Task: estimate the r2SCAN+rVV10 result for (Lu, Ta) co-doped anatase TiO2 (1 Lu_Ti + 1 Ta_Ti in 16 f.u.) (lowest-energy ordering sampled, stress-free Pm structure) (remark: not checked against measurements).
Answer: Lu effective coordination number 5.8, maximum Lu displacement from the ideal position 0.01 Å, average bond length at the Ta sites 1.961 Å, minimum Ta bond distance d_min 1.898 Å, Ta effective coordination number 5.8 and maximum Ta displacement from the ideal position 0.06 Å